Simulation summary

compound & system & method & remark & ΔE(stoichiometric → N-rich interface), with N taken from N2 at 0 K, uncorrected [eV per N added] \\
\hline
shorted parallel-plate capacitor made of (0001)-oriented WZ AlN and (111)-oriented, titanium-terminated TiN electrodes & 8 cation planes thick, rock-salt TiN strained to fit the film, abrupt single-domain model, with 2/3 N added for each outermost cation at its top interface, polarized away from the top interface & RPBE on r2SCAN+rVV10 geometries & not checked against measurements; an electrode reconstructed; includes any change in the interface's reconstruction & 0.01 \\